DFT results

r2SCAN + transition-state theory with a kT/h prefactor predicts that V_O defect in the interface region of a-SiO2 on a-InGaZnO4 (1.3 Å into the amorphous SiO2 from interface 2, total charge +1, reaction: among the atoms of Si-H-Si, a step that breaks In-O, Zn-O, Zn-O, O-Si and Si-H and forms In-O, Zn-O, Si-Si and O-H) (remark: one path at one site in one model; a more direct path may be much lower; not checked against measurements) has a log10(k_forward [s⁻¹]), ZPE included, at 125 °C of -42.9 and a log10(k_forward [s⁻¹]), ZPE included, at 400 °C of -19.9.
r2SCAN+rVV10 + transition-state theory with a kT/h prefactor predicts that a Si dangling bond (backed by three Si, a model of the Pb1 centre) near the interface of SiO2 layer on Si(001) (0.6 Å into the Si from interface 2, total charge 0, reaction: Si-H + HCl → Si-Cl + H2) (remark: one path at one site in one model; not checked against measurements) has a log10(k_forward [s⁻¹]), ZPE included, at 125 °C of 0.8, a log10(k_forward [s⁻¹]), ZPE included, at 400 °C of 6.0, a log10 of the ZPE-corrected reverse rate constant in s⁻¹ at 125 °C of -8.0 and a log10 of the ZPE-corrected reverse rate constant in s⁻¹ at 400 °C of 0.8.
HSE06 + transition-state theory with a kT/h prefactor gives V_O defect in the interface region of a-Al2O3 on a-InGaZnO4 (0.4 Å into the amorphous Al2O3 from interface 2, total charge +1, reaction: H in the O vacancy → the vacancy + H on a nearby anion) (remark: one path at one site in one model; not checked against measurements) a log10(k_forward [s⁻¹]), ZPE included, at 125 °C of -5.5 and a log10(k_forward [s⁻¹]), ZPE included, at 400 °C of 2.3.
RPBE + transition-state theory with a kT/h prefactor gives an N dangling bond bonded to three Ga, close to the interface of SiO₂ on polar Al₀.₂₅Ga₀.₇₅N faces (0.9 Å into the Al0.25Ga0.75N from interface 2, the N face, (000-1), of Al0.25Ga0.75N against SiO2, total charge 0, reaction: N• + H2 → N-H + H) (remark: one path at one site in one model; a route with other bond changes is lower; a higher saddle may be missing; not checked against measurements) a log10(k_forward [s⁻¹]), ZPE included, at 125 °C of -4.8, a log10(k_forward [s⁻¹]), ZPE included, at 400 °C of 2.7, a log10 of the ZPE-corrected reverse rate constant in s⁻¹ at 125 °C of -6.6 and a log10 of the ZPE-corrected reverse rate constant in s⁻¹ at 400 °C of 1.6.
HSE06 + transition-state theory with a kT/h prefactor predicts that an O vacancy near the interface of amorphous ZrO2 on amorphous Al2O3 (0.1 Å into the amorphous Al2O3 from interface 1, total charge +2, reaction: H in the O vacancy + H on a nearby anion → the vacancy + H2) (remark: one path at one site in one model; not checked against measurements) has a log10(k_forward [s⁻¹]), ZPE included, at 125 °C of -1.7, a log10(k_forward [s⁻¹]), ZPE included, at 400 °C of 4.5, a log10 of the ZPE-corrected reverse rate constant in s⁻¹ at 125 °C of 8.8 and a log10 of the ZPE-corrected reverse rate constant in s⁻¹ at 400 °C of 10.7.
r2SCAN + transition-state theory with a kT/h prefactor predicts that an Al(N)3 dangling-bond defect near the interfaces of Si3N4 with the polar faces of Al0.25Ga0.75N (0.7 Å into the Al0.25Ga0.75N from interface 1, the metal face, (0001), of Al0.25Ga0.75N against Si3N4, total charge 0, reaction: among the atoms of Al-H + HF, a step that breaks Al-H and N-H and forms H-H) (remark: one path at one site in one model; a more direct path may be much lower; not checked against measurements) has a log10(k_forward [s⁻¹]), ZPE included, at 125 °C of 11.0, a log10(k_forward [s⁻¹]), ZPE included, at 400 °C of 12.0, a log10 of the ZPE-corrected reverse rate constant in s⁻¹ at 125 °C of 7.6 and a log10 of the ZPE-corrected reverse rate constant in s⁻¹ at 400 °C of 10.0.
r2SCAN+rVV10 + transition-state theory with a kT/h prefactor predicts that a regular As-As bond near the interface of Al2O3 on As-terminated GaAs(001) (1.0 Å into the GaAs from interface 1, the upper As-terminated (001) face of GaAs against Al2O3, total charge 0, reaction: As-As + H2O → As-OH + H-As) (remark: one path at one site in one model; an end point may not be fully relaxed; more than one step, with one saddle converged; not checked against measurements) has a log10(k_forward [s⁻¹]), ZPE included, at 125 °C of -6.5, a log10(k_forward [s⁻¹]), ZPE included, at 400 °C of 1.7, a log10 of the ZPE-corrected reverse rate constant in s⁻¹ at 125 °C of 8.3 and a log10 of the ZPE-corrected reverse rate constant in s⁻¹ at 400 °C of 10.4.
HSE06 + transition-state theory with a kT/h prefactor gives a regular Zn-O bond near the interface of amorphous HfO2 on amorphous InGaZnO4 (0.4 Å into the amorphous HfO2 from interface 1, total charge 0, reaction: Zn-O + H2 → Zn-H + H-O) (remark: one path at one site in one model; the reactants have a lower arrangement; not checked against measurements) a log10(k_forward [s⁻¹]), ZPE included, at 125 °C of 4.5 and a log10(k_forward [s⁻¹]), ZPE included, at 400 °C of 8.2.
HISS + transition-state theory with a kT/h prefactor gives V_O defect in the interface region of a-HfO2 on a-Al2O3 (1.9 Å into the amorphous HfO2 from interface 1, total charge +2, reaction: H in the O vacancy + H on a nearby anion → the vacancy + H2) (remark: one path at one site in one model; the reactants have a lower arrangement; not checked against measurements) a log10(k_forward [s⁻¹]), ZPE included, at 125 °C of 3.9 and a log10(k_forward [s⁻¹]), ZPE included, at 400 °C of 7.8.
HISS + transition-state theory with a kT/h prefactor predicts that V_O defect in the interface region of a-ZrO2 on a-SiO2 (1.2 Å into the amorphous ZrO2 from interface 1, total charge +2, reaction: H in the O vacancy + H on a nearby anion → the vacancy + H2) (remark: one path at one site in one model; an end point may not be fully relaxed; more than one step, with one saddle converged; not checked against measurements) has a log10(k_forward [s⁻¹]), ZPE included, at 125 °C of 5.3, a log10(k_forward [s⁻¹]), ZPE included, at 400 °C of 8.7, a log10 of the ZPE-corrected reverse rate constant in s⁻¹ at 125 °C of -3.7 and a log10 of the ZPE-corrected reverse rate constant in s⁻¹ at 400 °C of 3.3.
HISS + transition-state theory with a kT/h prefactor predicts that a Si dangling bond back-bonded to three O atoms near the interface of SiO2 on Si0.75Ge0.25(110) strained to Si (4.3 Å into the amorphous SiO2 from interface 2, total charge 0, reaction: Si• + HF → Si-F + H) (remark: one path at one site in one model; not checked against measurements) has a log10(k_forward [s⁻¹]), ZPE included, at 125 °C of 4.0, a log10(k_forward [s⁻¹]), ZPE included, at 400 °C of 7.9, a log10 of the ZPE-corrected reverse rate constant in s⁻¹ at 125 °C of -12.5 and a log10 of the ZPE-corrected reverse rate constant in s⁻¹ at 400 °C of -1.9.
HSE06 + transition-state theory with a kT/h prefactor predicts that a •C≡Si_3 centre near the polar-face 4H-SiC/SiO2 interface (0.8 Å into the 4H-SiC from interface 2, the C face, (000-1), of 4H-SiC against SiO2, total charge -1, reaction: C-H + H in a bond of the channel → bare C + H2) (remark: one path at one site in one model; the bonds that change differ from those named; an end point may not be fully relaxed; more than one step, with one saddle converged; the reactants have a lower arrangement; this method missed its lab check) has a log10(k_forward [s⁻¹]), ZPE included, at 125 °C of 6.0 and a log10(k_forward [s⁻¹]), ZPE included, at 400 °C of 9.0.